DFT results

amorphous form of InGaZnO4, Ga atom (bonded to 4 O; 3.26 Å from the defect) at an O vacancy holding one H (charge +1; as H on metal; the missing O was bonded to 3 In and 1 Ga; nearest metals In at 1.9 Å, In at 2.1 Å, Ga at 2.4 Å, In at 2.4 Å and Ga at 3.3 Å)
functional: LAK on r2SCAN geometries
remark: such values missed their lab check; a learned potential made the glass; includes a lasting rearrangement of the glass
quadrupole coupling C_Q of ⁷¹Ga: 20.0 MHz